Q: What does RPBE on r²SCAN+rVV10 geometries give for an orthorhombic (Pca2_1) HfO2(111) ferroelectric capacitor with Ru(0001) electrodes at zero bias (6 cation planes thick, hcp Ru strained to fit the film, abrupt single-domain model, polarization counted from cubic fluorite, with 1/2 O removed and 1/2 F added for each outermost cation at its top interface, polarized away from the top interface) (remark: not checked against measurements)?
A: The shift of the top interface's electron barrier from the stoichiometric interface's is -0.24 eV.

Q: What does r²SCAN+rVV10 give for a shorted capacitor of polar (Pca21) Hf0.5Zr0.5O2 (001) between W(110) electrodes (8 cation planes thick, ordered alloy, bcc W strained to fit the film, abrupt single-domain model, polarization counted from cubic fluorite, with 1/2 O added and 1/2 H added for each outermost cation at its top interface, polarized toward the top interface) (remark: not checked against measurements)?
A: The shift of the top interface's electron barrier from the stoichiometric interface's is -0.36 eV.